Simulation summary

Within SOGGA, a Bi-on-S substitution (Bi_S) (site 1 of 4) in CdHgSSe (#8) (1/8 substitution) is found to have a calculated E_LUMO − E_HOMO of 0.000 eV.
Within r2SCAN+D3(BJ), a neutral Se vacancy (site 4 of 5) in Hf2SnSe5Te (Cm) (27-atom cell) is found to have a calculated E_LUMO − E_HOMO of 0.000 eV.
Within HSE06 hybrid DFT, a Sb-on-Te substitution (Sb_Te) in BiInTe (#62) (1/8 substitution) is found to have a calculated E_LUMO − E_HOMO of 0.000 eV.
A Br-on-Te substitution (Br_Te) (site 2 of 6) in Be₃CdTe₆Zn₂ (#156) (1/24 substitution) was studied in HSEsol, where its calculated E_LUMO − E_HOMO equals 0.000 eV.